Calculated properties

According to r²SCAN+rVV10, the reaction Si-C + HBr → Si-Br + H-C of one molecule with one Si-C bond in amorphous silicon oxycarbide with 9% C and no H (modelled as Si42C10O64) (at one 1.88 Å bond picked for a low transition state, with the attacked Si bonded to 2 O and 2 C, and the leaving C to 4 Si at angles of 87°, 109° and 139° to the bond, in the product) (remark: the glass is a bond-switching model) has a distance between the attacked Si and the leaving C of 2.85 Å, a Si(attacked)–Br(molecule) distance of 2.35 Å, a r(Br_mol···H_transferred) of 2.18 Å and a distance of the transferred hydrogen atom from the leaving carbon atom of 1.08 Å. According to r²SCAN+rVV10, the reaction Si-C + H2S → Si-SH + H-C of one molecule with one Si-C bond in non-crystalline SiC hydrogenated to 42 at.% H (cell formula Si40C44H60) (representative site with a 1.9 Å Si–C bond, target Si bound to 4 C, leaving C bound to 2 H and 2 Si inclined at 106°, 108° and 109° to the bond, post-reaction) (remark: the glass is a bond-switching model) has a distance between the attacked Si and the leaving C of 3.66 Å, a Si(attacked)–S(molecule) distance of 2.16 Å, a r(S_mol···H_transferred) of 2.34 Å and a distance of the transferred hydrogen atom from the leaving carbon atom of 1.09 Å.